Computed values

| Compound | Symmetry | Case | Method | Result |
|---|---|---|---|---|
| thallium indium diselenide (TlInSe2) | R-3m, #166 | temperature: 600, bands: hse06, carriers: electrons, doping: 19 | strained cells' stresses (r2SCAN+rVV10) | longitudinal modulus CL as entered in AMSET 80 GPa |
| Zn3Al | Pm-3m, #221 | - | r2SCAN meta-GGA | ρ 6.24 g/cm^3; E_hull (compound itself excluded from the hull) 40 meV/atom; energy of cohesion 1.96 eV atom⁻¹; DOS at EF 0.29 per eV per atom |
| GaSiAsSe | P63mc, #186 | - | HSE06 hybrid DFT | computed smallest direct gap 2.12 eV; computed band-gap energy (incl. SOC) 1.36 eV |
| ScTc2SiC (100) | Cmcm, #63 | - | r2SCAN meta-GGA | E_surf 2.18 J/m2 |
| Ti3Sn7O20 | Cmmm, #65 | - | DD-r2SCANH with spin-orbit coupling | DD-r2SCANH minimum direct gap minus fundamental gap 0.00 eV |
| 1T-tantalum diselenide | - | - | r2SCAN meta-GGA | second-highest principal plasma energy divided by the highest 1; total solar absorptance of a smooth, flat surface 54 %; T_vis (daylight, 10 nm thick film) 68 %; plasmonic figure of merit −ε′/ε″ at 633 nm 0.22; spectral reflectance at 633 nm 49 %; variation of reflectance R with polarisation at 633 nm 37 points |
| tetragonal perovskite TiSnO3 | P4mm | - | r2SCAN+U | cell volume per atom 13.3 A^3/atom |
| Bi2CdSe4 | Fd-3m, #227 | - | r2SCAN meta-GGA | ρ 6.58 g/cm^3; E_hull (compound itself excluded from the hull) 38 meV/atom; energy of cohesion 2.74 eV atom⁻¹ |
| In4S3 | Pnnm, #58 | temperature: 600, bands: hse06, carriers: holes, doping: 19 | strained cells' levels (r2SCAN, without spin-orbit coupling) | hole deformation potential 2.2 eV |
| zinc aluminum telluride (ZnAl2Te4) | I-42m, #121 | gap: G0W0, wavelength: 193, thickness: 500 | r2SCAN meta-GGA | computed Kane energy at the minimum direct band gap 2.61 eV |
| potassium cuprate(III) (KCuO2) | Cmcm, #63 | temperature: 300 | Boltzmann equation in r2SCAN+U | r2SCAN+U BTE lattice thermal conductivity κ_lat at room temperature, averaged over x, y and z 6.23 W/(m·K); lattice thermal conductivity along the least conductive direction at room temperature (r2SCAN+U) 2.12 W/(m·K); κL,max/κL,min (r2SCAN+U, 300 K) 6.3; r2SCAN+U average phonon linewidth-to-frequency ratio at room temperature 2.5 %; coherence fraction κC/κL at room temperature (r2SCAN+U, BTE) 4.00 % |
| TbInF4 | Cm | (201) surface | r2SCAN meta-GGA | E_surf 0.36 J/m2 |